Computed values

We ran r2SCAN, for the best-conducting or the mean polarisation on MgZr2N3 (Pnma) and found that its lowest plasmon energy ħω_p (highest-conductivity or averaged polarization) is 2.19 eV. When Tm2Ir3Ga9 (Cmcm) is calculated with r2SCAN, for the best-conducting or the mean polarisation (remark: above a zero of ε1 at 1.28 eV that is too damped to count), the lowest plasmon energy ħω_p (highest-conductivity or averaged polarization) is 16.35 eV. We ran r2SCAN, for the best-conducting or the mean polarisation on AcHg2 (P6/mmm) (remark: above a zero of ε1 at 2.47 eV that is too damped to count) and found that its lowest plasmon energy ħω_p (highest-conductivity or averaged polarization) is 9.03 eV. We ran r2SCAN, for the best-conducting or the mean polarisation on AgSn2Sb3 (P-3m1) and found that its lowest plasmon energy ħω_p (highest-conductivity or averaged polarization) is 15.70 eV. When Y2ScS3 (P-3m1) is calculated with r2SCAN, for the best-conducting or the mean polarisation, the lowest plasmon energy ħω_p (highest-conductivity or averaged polarization) is 3.01 eV. We ran PBEsol, for the best-conducting or the mean polarisation on fluorite-type CoSi2 (Fm-3m) (wavelength: 555, thickness: 200) (remark: above a zero of ε1 at 1.78 eV that is too damped to count) and found that its lowest plasmon energy ħω_p (highest-conductivity or averaged polarization) is 20.19 eV. When InSnBi (I4_1md) (wavelength: 555, thickness: 200) is calculated with PBEsol, for the best-conducting or the mean polarisation (remark: above a zero of ε1 at 0.51 eV that is too damped to count), the lowest plasmon energy ħω_p (highest-conductivity or averaged polarization) is 11.55 eV. When GeNbTe6 (Pm) is calculated with r2SCAN+rVV10, for the best-conducting or the mean polarisation (remark: above a zero of ε1 at 0.83 eV that is too damped to count), the lowest plasmon energy ħω_p (highest-conductivity or averaged polarization) is 17.43 eV. We ran r2SCAN, for the best-conducting or the mean polarisation on Zr5Al4 (P6_3/mcm) (remark: above a zero of ε1 at 1.30 eV that is too damped to count) and found that its lowest plasmon energy ħω_p (highest-conductivity or averaged polarization) is 16.07 eV. We ran r2SCAN, for the best-conducting or the mean polarisation on Sc4GeTe3 (P2/c) (remark: above a zero of ε1 at 1.14 eV that is too damped to count) and found that its lowest plasmon energy ħω_p (highest-conductivity or averaged polarization) is 16.41 eV. When Ba4Sn2Bi5 (P2/m) is calculated with r2SCAN, for the best-conducting or the mean polarisation, the lowest plasmon energy ħω_p (highest-conductivity or averaged polarization) is 10.32 eV. We ran PBEsol, for the best-conducting or the mean polarisation on HfPdCuIn (F-43m) (wavelength: 555, thickness: 200) (remark: above a zero of ε1 at 0.69 eV that is too damped to count) and found that its lowest plasmon energy ħω_p (highest-conductivity or averaged polarization) is 12.92 eV. We ran r2SCAN, for the best-conducting or the mean polarisation on La3Cu2Ge4 (C2/m) (remark: above a zero of ε1 at 0.66 eV that is too damped to count) and found that its lowest plasmon energy ħω_p (highest-conductivity or averaged polarization) is 13.40 eV. When PtAu2Sn4 (R-3m) is calculated with r2SCAN+rVV10, for the best-conducting or the mean polarisation, the lowest plasmon energy ħω_p (highest-conductivity or averaged polarization) is 13.23 eV. When Pd2Al13 (P-1) is calculated with r2SCAN, for the best-conducting or the mean polarisation, the lowest plasmon energy ħω_p (highest-conductivity or averaged polarization) is 16.30 eV. We ran r2SCAN+rVV10, for the best-conducting or the mean polarisation on Au2TeSe2 (C2/m) and found that its lowest plasmon energy ħω_p (highest-conductivity or averaged polarization) is 13.99 eV.